DFT results

1. the gas-phase insertion IrH(CO)4 + SiCl2 → Ir(SiHCl2)(CO)4: ωB97X-D3(BJ) Ir–H distance in the product (broken bond) 3.30 angstrom, residual Ir···H Mayer bond order in the product after cleavage of that bond 0.00, newly formed Ir–Si bond distance in the product 2.39 angstrom, Mayer bond order between the newly bonded Ir and Si atoms in the product 0.78, newly formed Si–H bond distance in the product 1.48 angstrom, Mayer bond order between the newly bonded Si and H atoms in the product 0.94